| Formula | Space group | Case | Theory | Remark | Result |
|---|---|---|---|---|---|
| RbLiWO4 | I-4 | - | r2SCAN+D3(BJ) | doubtful | harmonic mean of the directional hole effective masses 4.571 mₑ |
| Hf3ZrCo4 | R-3m | neutral Hf vacancy (site 2 of 2), 32-atom cell, from the pure elements | PBEsol | - | E_f 2.12 eV |
| Ba2Ag3Al4Sn | C222 | - | PBEsol | - | density of electronic states g(E) within roughly 0.4 eV on either side of the Fermi level 0.547 states/eV per atom |
| USbS | P4/nmm | (100) surface plane, 4.0 Å thick layer | PBEsol | - | E_vac − EF 4.21 eV |
| SnTeS4 | - | sheet | PBEsol | - | electron affinity 5.19 eV |
| Mn4Ga4Al3In | Imm2 | - | PBEsol+DMFT | - | largest long-lived d-shell local moment in the paramagnetic state 1.335 μ_B; maximum equal-time d-shell moment 2.296 μ_B; ratio of the quasiparticle effective mass to the band mass 2.995 |
| MgZrSb | P4/nmm | (100) surface plane, 10.8 Å thick layer | HSE06 | - | density of electronic states g(E) within roughly 0.2 eV on either side of the Fermi level 0.335 states/eV per atom |
| InSbSSe2 | - | neutral Se-on-In antisite in a sheet, 35-atom cell, from the pure elements | HSE06 | doubtful: it includes the strain energy of another functional's geometry | E_f 2.43 eV |
| Ge3Sb2SeTe5 | P1 | Bi-on-Ge substitution (Bi_Ge) (site 2 of 3), 1 out of 9 | r2SCAN+rVV10 | doubtful | ΔE_sub -0.10 eV |
| Pu2Ir3Rh3B4 | P6/mmm | Sc substituting for Pu (next to 6 B, 2 Pu and 12 Rh), 1 in 4 | HSE06 | - | density of electronic states g(E) within roughly 0.4 eV on either side of the Fermi level 0.277 states/eV per atom; spin polarization around the Fermi energy 26.26 %; M_tot per cell 17.49 μ_B; maximum site-projected spin moment 4.885 μ_B |
| SrRuNiSi2 | I-4m2 | Pd-on-Ni substitution (Pd_Ni), 1 out of 5 | r²SCAN | - | density of electronic states g(E) within roughly 0.4 eV on either side of the Fermi level 0.396 states/eV per atom |
| MgCdZn2Te4 | R3m | Bi-on-Te substitution (Bi_Te) (next to 1 Cd and 3 Zn), 1 out of 16 | BLYP | doubtful: the moment doesn't fit the electron count, so bands are partly filled on this k-mesh | theoretical widest DOS gap near the Fermi level EF 0.654 eV; theoretical occupied-unoccupied gap 0.000 eV |